DFT results

Within BLYP, LaMgNi2Ga2 (P-3m1) (at 6 GPa) is found to have a calculated band gap of 0.00 eV.
LiNbOsSn (F-43m) was studied in LDA, where its calculated band gap equals 0.26 eV.